Within r2SCAN meta-GGA, GaAs (F-43m) at 6.25% Ge occupancy of the Ga site (1.4×10²¹ Ge atoms per cm³) (neutral dopants in a periodic supercell, undoped r2SCAN lattice parameters, without SOC) (remark: not checked against measurements) is found to have a height of the Fermi level above the conduction band bottom for rigid-band doping of the pure crystal to the same free-electron density of 0.879 eV and a rigid-band density of states at the Fermi level of the undoped host at the same electron concentration of 7.6e+21 per eV per cm³.

Within BEEF-vdW on rev-vdW-DF2 geometries, an ordered monolayer of the amine C8H19N (R-NH2 → RNH2*, R = octyl) on bare TiN(100) (3.2 molecules per nm², 2 per cell) (remark: this kind of calculation missed its lab check; such changes were mostly too negative) is found to have a ΔΦ of -1.28 eV.

TiBr4 adsorbed on bare cubic TaN(100), distorted (coverage 0.65 per nm², intact) was studied in r²SCAN+rVV10 (remark: the thin slab distorts; the surface is metastable, as it has a lower form), where its surface preparation energy (distortion to the adsorption geometry) equals 1.37 eV, its E(adsorbate in adsorbed geometry) − E(relaxed free adsorbate) equals 3.32 eV, its interaction energy of the deformed adsorbate and surface equals -9.99 eV, its ΔE_c,nl on adsorption (nonlocal dispersion term) equals -0.87 eV, its zero-point vibrational energy difference upon adsorption equals 0.02 eV and its maximum adsorbate vibrational wavenumber (harmonic approximation) equals 272 cm^-1.

The reaction Si-O + HCl → Si-Cl + H-O of one molecule with one Si-O bond in amorphous SiO2 (at one 1.63 Å bond picked for a low transition state, with the attacked Si bonded to 4 O, and the leaving O to 2 Si at an angle of 122° to the bond) was studied in r²SCAN on r²SCAN+rVV10 geometries (remark: the same calculation in r2SCAN+rVV10 missed its lab check on reaction energies; a learned potential made the glass), where its energy of the product minus that of the free molecule plus the empty glass equals 0.63 eV.